Calculated properties

LaSnSbO6 in P312, (11-20) surface, 8.0 Å film
functional: DFT-r2SCAN
average nearest-neighbor distance ⟨d$_{NN}$⟩: 2.004 Å
film thickness (nucleus to nucleus): 7.118 Å
shortest interatomic contact: 1.896 Å

Ir$_{2}$LaMgGe$_{2}$ in #164, (10$\bar{1}$0) slab, 11.2 Å film
functional: DFT-PBEsol
average nearest-neighbor distance ⟨d$_{NN}$⟩: 2.583 Å
film thickness (nucleus to nucleus): 10.02 Å
shortest interatomic contact: 2.325 Å